Compound; Space group; System; Functional; Result
Fe3Co5; No. 156; -; PBEsol+SOC; "density of states within about 0.4 eV of the Fermi energy 1.252 states/eV per atom; largest local magnetic moment (spin contribution) 2.455 μ_B; largest magnitude of the atomic orbital moment μL 0.086 μ_B"
Ca3Ni8In; R3m; neutral Ni vacancy (site 3 of 4), 36-atom cell; rMS-RPBEl; density of states within about 0.4 eV of the Fermi energy 0.840 states/eV per atom